formula & case & theory & net Bader charge of the reacting Ru atom at the saddle point [e] & net Bader charge of the reacting Ti atom at the saddle point [e] & net Bader charge of the reacting Cl atom at the saddle point [e] \\
\hline
bare Ru(0001) & reaction TiCl2* → TiCl* + Cl* (further dissociation; following TiCl4 → TiCl3* + Cl* and then TiCl3* → TiCl2* + Cl*; the grafted Ti is bonded to four Ru of the surface), 1.01 nm² cell & r²SCAN+rVV10 & -0.33 & 1.37 & -0.56 \\